Simulation summary

| compound | symmetry | system | theory | smallest-magnitude principal value of the ¹³C hyperfine tensor [MHz] | principal ¹³C hyperfine coupling constant of intermediate magnitude [MHz] | largest-magnitude principal value of the ¹³C hyperfine tensor [MHz] | part of the ¹³C hyperfine constant a_iso due to core-electron spin polarization [MHz] |
|---|---|---|---|---|---|---|---|
| 4H-SiC | P63mc | S on Si's site, 4H polytype, charge -1, spin 1/2, on the quasi-cubic site of Si, about Cs symmetry, nucleus: C with 4 Si at 1.88 to 1.92 Å, 3.14 Å from the atom with the most spin | HSE06 | 41.3 | 41.3 | 43.9 | 0.39 |
| C | Fd-3m | substitutional Ir impurity, charge 0, spin 1/2, about C3v symmetry, nucleus: C with 4 C at 1.51 to 1.55 Å, 3.83 Å from the atom with the most spin, mean of 3 alike | HSE06 | 33.0 | 33.0 | 41.4 | -2.12 |